DFT results

ordered Ta0.5Nb1.5PdSi2 (Cm); r2SCAN; calculated band gap 0.0 eV
Cd2Sn2SeS3 (I4/mmm); PET-MAD-S 1.6 (machine-learned potential) (remark: without LO-TO splitting); highest-frequency Γ mode without LO–TO splitting 222 1/cm